β-silicon nitride, O–Al complex (O_N–Al_Si), ground-state configuration in each charge state by HSE06 hybrid DFT (remark: not checked against measurements) -> V_rel (q = 0) 2.7 Å3, dE_f/dε for biaxial strain in the (001) plane, tension positive, q = 0 -39 meV/%, lowest slope of formation energy vs. tensile strain among defect orientations, uniaxial stress along [100], charge 0 -28 meV/%, strain sensitivity of the defect formation energy under [100] uniaxial tensile stress, signed maximum over orientations (q = 0) 6 meV/%
reaction MoH2(EtCp)* → MoH(EtCp)* + H* on Mo(110) by harmonic transition-state theory on r2SCAN+rVV10//rev-vdW-DF2 (remark: the same calculation in rev-vdW-DF2 missed its lab check on barriers; an adsorbate's ring lies on the surface, and has nearly left its metal) -> base-10 logarithm of the per-site reverse rate constant in s⁻¹ at 300 °C and unit coverages 9.0
interstitial Si near the interface of SiO2 on Si(001) (model 3), 1.0 Å into the amorphous SiO2 from interface 1, bonded to 3 O at charge +2, bonded to 1 H + 3 Si at charge 0, Fermi level at the VBM of Si, against Si by HSE06 hybrid DFT (remark: one site in one model; includes a wider rearrangement of the stack; the defect moves or rebonds away from this site; not checked against measurements) -> formation energy of the 0 charge state 1.12 eV
a shorted capacitor of polar (Pca21) Hf0.5Zr0.5O2 (001) between Ti-ended TiN(111) electrodes, 8 cation planes thick, ordered alloy, rock-salt TiN strained to fit the film, abrupt single-domain model, polarization counted from cubic fluorite, with La in place of all the outermost cations and 1/2 O removed for each outermost cation at its top interface by RPBE on r2SCAN+rVV10 geometries (remark: not checked against measurements) -> energy difference between polarization states (up minus down) -0.27 J m⁻²